First-principles data

Formula, Space group, System, Functional, Remark, Result
ordered Mg0.75Zn0.25O, Cm, "gold dopant on a magnesium site (site 1 of 3), 1 in every 12 substituted", r2SCAN+D3(BJ), -, net spin moment of the cell 1 μB; largest spin moment on one atom 0.374 μB
TlGaF6, R-3, "neutral vacancy on the thallium sublattice, cell size N_atoms = 32", r2SCAN, -, net spin moment of the cell 3 μB; largest spin moment on one atom 0.400 μB
PH4Br, P4/nmm, "neutral hydrogen interstitial, cell size N_atoms = 48", SCAN+rVV10, -, net spin moment of the cell 0.999 μB
diamond cubic Si, -, "tellurium at a substitutional site, 1 in every 54 substituted", SOGGA, "doubtful: the moment doesn't fit the electron count, so bands are partly filled on this k-mesh", net spin moment of the cell 0.996 μB; largest spin moment on one atom 0.026 μB
NaBa3Ru2O9, P6_3/mmc, "antimony dopant on a ruthenium site, 1 in every 4 substituted", vdW-DF2, not the ground state, net spin moment of the cell 5.099 μB; largest spin moment on one atom 1.457 μB
kotoite-type Mn3B2O6, -, "selenium dopant on an oxygen site (site 1 of 2), 1 in every 24 substituted", r2SCAN, not the ground state, net spin moment of the cell 60 μB; largest spin moment on one atom 4.430 μB
BaIn2O4, Fd-3m, "neutral vacancy on the barium sublattice, cell size N_atoms = 28", r2SCAN, -, net spin moment of the cell 2 μB; largest spin moment on one atom 0.432 μB
Ge2N2O, Cm, "Rh substituting for Ge, 1 in 12", r2SCAN-L, -, net spin moment of the cell 0.999 μB; largest spin moment on one atom 0.529 μB
BaZrO3, R-3c, "tantalum dopant on a zirconium site, 1 in every 6 substituted", PBEsol, doubtful, net spin moment of the cell 0.218 μB; largest spin moment on one atom 0.048 μB
PuCl3, P6_3/m, "neutral vacancy on the plutonium sublattice, cell size N_atoms = 24", mTASK, -, net spin moment of the cell 22 μB; largest spin moment on one atom 4.685 μB
MgO2, Pa-3, "indium dopant on a magnesium site, 6.25% In doping", r2SCAN, -, net spin moment of the cell 1 μB; largest spin moment on one atom 0.462 μB
FeGa3, P4_2/mnm, "zirconium dopant on a gallium site (2-fold site), 1 in every 24 substituted", r2SCAN, doubtful, net spin moment of the cell 1 μB; largest spin moment on one atom 0.828 μB
BaTiP2S8, P-3, "neutral copper interstitial, cell size N_atoms = 36", EV93, -, net spin moment of the cell 1.003 μB; largest spin moment on one atom 0.295 μB
BaB2PbO6, R-3, "nitrogen dopant on an oxygen site, 1 in every 24 substituted", r2SCAN, -, net spin moment of the cell 1 μB; largest spin moment on one atom 0.528 μB
Mg2SiO4, I41/amd, "Nb substituting for Mg, 1 in 8", LDA, "doubtful: the moment doesn't fit the electron count, so bands are partly filled on this k-mesh", net spin moment of the cell 2.253 μB; largest spin moment on one atom 1.578 μB
Ga7P3As2Sb2, Cm, "neutral vacancy on the gallium sublattice (next to 4 Sb), cell size N_atoms = 42", optPBE-vdW, doubtful, net spin moment of the cell 0.142 μB; largest spin moment on one atom 0.022 μB